First-principles data

DFT-r2SCAN gives orthorhombic Sc$_4$PtZn$_3$ in Pmmm a bulk modulus of 95 GPa.

r2SCAN+U gives NdFe3(BO3)4 in R32 (remark: 4f moments left out) a largest atomic moment of 4.03 μB, a magnetisation of 0.00 T and a lead of parallel spins over the best other order of -20 meV per magnetic atom.

r2SCAN+U predicts that Ba3Y2Cu2PtO10 in C2/m has a largest atomic moment of 0.64 μB, a magnetisation of 0.00 T and a lead of parallel spins over the best other order of -3 meV per magnetic atom.

DFT-r2SCAN gives tetragonal Sc$_3$Sb$_2$Te in I4/mmm an energy of formation of -1.20 eV per atom.